PBEsol in Quantum ESPRESSO on r²SCAN+rVV10 geometries predicts that a short-circuited Pt(111)/wurtzite AlN(0001)/Pt(111) capacitor (monodomain ferroelectric 8 cation layers thick, fcc Pt constrained to its in-plane lattice, abrupt interfaces) (remark: not checked against measurements; an electrode reconstructed) has an out-of-plane electric field in the film (negative if it opposes the polarization) of -0.2 MV/cm.

TASK on r²SCAN+rVV10 geometries gives a P4mm PbTiO3(001) slab between two IrO2-terminated SrIrO3(001) electrodes held at the same potential (17 cation planes with PbO outermost, SrIrO3 (Pm-3m perovskite) strained to the film's in-plane cell, sharp-interface monodomain model) (remark: not checked against measurements; a band edge is near the Fermi level in r2SCAN+rVV10, so carriers may spill into the film) an out-of-plane electric field in the film (negative if it opposes the polarization) of -3.8 MV/cm.

RPBE on r²SCAN+rVV10 geometries predicts that a short-circuited Pd(001)/BaTiO3(001)/Pd(001) capacitor with a tetragonal P4mm film (17 cation planes thick, ending in TiO2, fcc Pd strained to fit the film, abrupt single-domain model) (remark: not checked against measurements; carriers spilled into the film in r2SCAN+rVV10, so barriers and fields reflect a pinned band edge, not the interface) has an out-of-plane electric field in the film (negative if it opposes the polarization) of -1.8 MV/cm.

LDA on r²SCAN+rVV10 geometries predicts that a P4mm KNbO3(001) slab between two LaO-terminated LaNiO3(001) electrodes held at the same potential (17 cation planes with NbO2 outermost, LaNiO3 (Pm-3m perovskite) strained to the film's in-plane cell, sharp-interface monodomain model) (remark: not checked against measurements; sensitive to the k-mesh; carriers spilled into the film in r2SCAN+rVV10, so barriers and fields reflect a pinned band edge, not the interface; rough, as the potential in the film isn't linear) has an out-of-plane electric field in the film (negative if it opposes the polarization) of -0.1 MV/cm.

LDA on r²SCAN+rVV10 geometries predicts that a short-circuited Ir(111)/wurtzite Zn0.67Mg0.33O(0001)/Ir(111) capacitor (sharp-interface monodomain model, 8 cation planes, ordered supercell with zigzag minority-cation chains, Ir (fcc, Fm-3m) strained to the film's in-plane cell) (remark: not checked against measurements; a band edge is near the Fermi level in r2SCAN+rVV10, so carriers may spill into the film) has an out-of-plane electric field in the film (negative if it opposes the polarization) of 4.7 MV/cm.

self-consistent HSE06 on r²SCAN+rVV10 geometries gives a short-circuited Pt(111)/wurtzite Al0.67Sc0.33N(0001)/Pt(111) capacitor (sharp-interface monodomain model, 8 cation planes, ordered supercell with zigzag minority-cation chains, Pt (fcc, Fm-3m) strained to the film's in-plane cell) (remark: not checked against measurements; a hybrid is unreliable in the metal) an out-of-plane electric field in the film (negative if it opposes the polarization) of 1.5 MV/cm.

r²SCAN+rVV10 predicts that a shorted capacitor of polar (Pca21) Hf0.5Zr0.5O2 (001) between V(110) electrodes (8 cation planes thick, ordered alloy, bcc V strained to fit the film, abrupt single-domain model, polarization counted from cubic fluorite) (remark: not checked against measurements) has an out-of-plane electric field in the film (negative if it opposes the polarization) of -3.0 MV/cm.

PBEsol on r²SCAN+rVV10 geometries gives a short-circuited Pt(001)/BaTiO3(001)/Pt(001) capacitor with a tetragonal P4mm film (17 cation-containing layers, TiO2 facing the electrodes, film at -2% equibiaxial strain, face-centred cubic Pt strained into registry with it, atomically abrupt, monodomain) (remark: not checked against measurements; sensitive to the k-mesh; carriers spilled into the film in r2SCAN+rVV10, so barriers and fields reflect a pinned band edge, not the interface) an out-of-plane electric field in the film (negative if it opposes the polarization) of -2.0 MV/cm.

self-consistent HSE06 on r²SCAN+rVV10 geometries gives the TiC/AlN/TiC stack in short circuit ((0001)-oriented wurtzite film, C-terminated (111) electrodes) (t_FE = 8 cation layers, TiC (rock salt) strained to the FE, abrupt interfaces, single domain) (remark: not checked against measurements; a hybrid is unreliable in the metal) an out-of-plane electric field in the film (negative if it opposes the polarization) of 16.7 MV/cm.

r²SCAN+rVV10 gives a ferroelectric Pca2_1 HfO2(001) film sandwiched between Rh(111) electrodes under short-circuit conditions (MFM stack with abrupt interfaces, single-domain FE of 8 cation layers, FCC rhodium strained to the FE lattice, P counted from nonpolar cubic fluorite) (remark: not checked against measurements; the electrode is strained by up to 5.8%) an out-of-plane electric field in the film (negative if it opposes the polarization) of 2.3 MV/cm.

LDA on r²SCAN+rVV10 geometries gives a ferroelectric Pca2_1 Hf0.5Zr0.5O2(111) film sandwiched between Ru(0001) electrodes under short-circuit conditions (6 cation planes thick, ordered alloy, hcp Ru strained to fit the film, abrupt single-domain model, polarization counted from cubic fluorite, with W in place of all the outermost cations and 1 O added for each outermost cation at its top interface, polarized toward the top interface) (remark: not checked against measurements; the film became distorted at an interface) an out-of-plane electric field in the film (negative if it opposes the polarization) of -2.0 MV/cm.

PBEsol on r²SCAN+rVV10 geometries predicts that a short-circuited Rh(111)/wurtzite ZnO(0001)/Rh(111) capacitor (monodomain ferroelectric 8 cation layers thick, fcc Rh constrained to its in-plane lattice, abrupt interfaces) (remark: not checked against measurements; carriers spilled into the film in r2SCAN+rVV10, so barriers and fields reflect a pinned band edge, not the interface) has an out-of-plane electric field in the film (negative if it opposes the polarization) of 3.6 MV/cm.

r²SCAN+rVV10 gives a shorted capacitor of wurtzite Al0.67Sc0.33N (0001) between Al(111) electrodes (8 cation planes thick, ordered alloy with zigzag chains of the rarer cation, fcc Al strained to fit the film, abrupt single-domain model, with 1 N added for each outermost cation at its top interface, polarized toward the top interface) (remark: not checked against measurements; an electrode reconstructed; a band edge is near the Fermi level in r2SCAN+rVV10, so carriers may spill into the film) an out-of-plane electric field in the film (negative if it opposes the polarization) of -3.9 MV/cm.

LDA on r²SCAN+rVV10 geometries predicts that a short-circuited Ni(111)/wurtzite GaN(0001)/Ni(111) capacitor (monodomain ferroelectric 8 cation layers thick, fcc Ni constrained to its in-plane lattice, abrupt interfaces) (remark: not checked against measurements) has an out-of-plane electric field in the film (negative if it opposes the polarization) of 2.5 MV/cm.

RPBE on r²SCAN+rVV10 geometries gives a P4mm BaTiO3(001) slab between two SrO-terminated SrRuO3(001) electrodes held at the same potential (17 cation planes thick, ending in TiO2, cubic perovskite SrRuO3 strained to fit the film, abrupt single-domain model, with Zr in place of all the outermost cations at its top interface, polarized toward the top interface) (remark: not checked against measurements) an out-of-plane electric field in the film (negative if it opposes the polarization) of -1.7 MV/cm.

r²SCAN+rVV10 gives a ferroelectric Pca2_1 HfO2(001) film sandwiched between Pd(111) electrodes under short-circuit conditions (MFM stack with abrupt interfaces, single-domain FE of 8 cation layers, FCC palladium strained to the FE lattice, P counted from nonpolar cubic fluorite) (remark: not checked against measurements; the electrode is strained by up to 5.3%; an electrode reconstructed) an out-of-plane electric field in the film (negative if it opposes the polarization) of 2.4 MV/cm.

RPBE on r²SCAN+rVV10 geometries predicts that a shorted capacitor of wurtzite Al0.67Sc0.33N (0001) on Ti-ended TiN(111) and under Ru(0001) (8 cation planes thick, ordered alloy with zigzag chains of the rarer cation, rock-salt TiN and hcp Ru strained to fit the film, abrupt single-domain model, polarized away from the top interface) (remark: not checked against measurements; the bottom electrode is strained by up to 5.6%) has an out-of-plane electric field in the film (negative if it opposes the polarization) of 0.7 MV/cm.

PBEsol on r²SCAN+rVV10 geometries gives the TiC/GaN/TiC stack in short circuit ((0001)-oriented wurtzite film, C-terminated (111) electrodes) (8-cation-layer monodomain film, rock-salt TiC electrodes strained to match it) (remark: not checked against measurements; an interface reacted; a band edge is near the Fermi level in r2SCAN+rVV10, so carriers may spill into the film) an out-of-plane electric field in the film (negative if it opposes the polarization) of 8.3 MV/cm.

r²SCAN+rVV10 predicts that a ferroelectric Pca2_1 Hf0.5Zr0.5O2(001) film sandwiched between W(110) electrodes under short-circuit conditions (8 cation planes thick, ordered alloy, bcc W strained to fit the film, abrupt single-domain model, polarization counted from cubic fluorite, with Nb in place of all the outermost cations and 1/2 O added for each outermost cation at its top interface, polarized away from the top interface) (remark: not checked against measurements) has an out-of-plane electric field in the film (negative if it opposes the polarization) of 1.1 MV/cm.

RPBE on r²SCAN+rVV10 geometries predicts that a shorted capacitor of wurtzite Al0.67Sc0.33N (0001) on Pt(111) and under Al(111) (8 cation planes thick, ordered alloy with zigzag chains of the rarer cation, fcc Pt and fcc Al strained to fit the film, abrupt single-domain model, polarized away from the top interface) (remark: not checked against measurements; an electrode reconstructed) has an out-of-plane electric field in the film (negative if it opposes the polarization) of 6.1 MV/cm.

PBEsol on r²SCAN+rVV10 geometries gives a ferroelectric Pca2_1 ZrO2(001) film sandwiched between Al(111) electrodes under short-circuit conditions (MFM stack with abrupt interfaces, single-domain FE of 8 cation layers, FCC aluminum strained to the FE lattice, P counted from nonpolar cubic fluorite) (remark: not checked against measurements; the electrode is strained by up to 6.5%) an out-of-plane electric field in the film (negative if it opposes the polarization) of 0.4 MV/cm.

PBEsol on r²SCAN+rVV10 geometries gives (0001)-oriented wurtzite-type AlN between Zr-terminated ZrB2(0001) electrodes at zero bias (8-cation-layer film, ZrB2 electrodes (AlB2 structure) strained to the film's lattice, monodomain, sharp interfaces) (remark: not checked against measurements) an out-of-plane electric field in the film (negative if it opposes the polarization) of 11.7 MV/cm.

PBEsol on r²SCAN+rVV10 geometries gives a shorted capacitor of tetragonal (P4mm) PbTiO3 (001) between Ir-ended IrAl(001) electrodes (16 cation planes thick, ending in TiO2 below and PbO above, CsCl-type IrAl strained to fit the film, abrupt single-domain model, polarized toward the top interface) (remark: not checked against measurements; the electrode is strained by up to 8.3%) an out-of-plane electric field in the film (negative if it opposes the polarization) of -0.1 MV/cm.

r²SCAN+rVV10 predicts that a short-circuited Pt(001)/PbTiO3(001)/Pt(001) capacitor with a tetragonal P4mm film (17 cation planes thick, ending in PbO, fcc Pt strained to fit the film, abrupt single-domain model) (remark: not checked against measurements) has an out-of-plane electric field in the film (negative if it opposes the polarization) of -1.2 MV/cm.